Q: What does PBE+D3(BJ) give for 1T-NbTe2 (P-3m1)?
A: The density of states within about 0.2 eV of the Fermi level is 0.652 states/eV per atom and the mean Fermi velocity is 4.581 10⁵ m/s.

Q: What does PET-OMat-S (machine-learned potential) give for L12 Pd₃Au (remark: without LO-TO splitting)?
A: The highest zone-center phonon frequency is 194 cm-1.

Q: What does PBE give for Sr₃ZrTi₂O₉ (P4/mmm) (biaxial ε∥ = +1.6%, (001) plane)?
A: The lattice constant a is 4.101 Å, the lattice constant c is 11.91 Å, the density is 4.923 g/cm³, the mean distance to the nearest neighbour is 2.154 Å, the shortest distance from O to its first shell of neighbours is 1.911 Å and the longest distance from O to its first shell of neighbours is 2.110 Å.

Q: What does PET-OMAD-S (machine-learned potential) give for Hg₃Zn₂CdS₃Se₃ (P31m)?
A: The bulk modulus is 58 GPa.